Calculated properties

- tetragonal perovskite strontium hafnate, tantalum dopant on a hafnium site (Ta$_\text{Hf}$), with 12.5% tantalum: HLE17 (remark: doubtful) total spin magnetic moment of the cell 1.004 Bohr magnetons, maximum local spin moment 0.575 Bohr magnetons